Computed values

* polar orthorhombic (Pca21) Hf0.5Zr0.5O2 with Er on 6.25% of the cation sites and compensating vacancies on 1.56% of the O sites, film constrained in plane to the (001) net of the polar phase, biaxially strained by 0%, own lowest-energy orientation, alloy modeled by one Hf15Zr15Er2O63 SQS: r²SCAN+rVV10 effective number of nearest neighbors of Er 6.4, mean bond length of erbium atoms 2.248 Å, effective number of nearest neighbors of Hf 6.7, mean bond length of hafnium atoms 2.131 Å, effective number of nearest neighbors of Zr 6.6, mean bond length of zirconium atoms 2.142 Å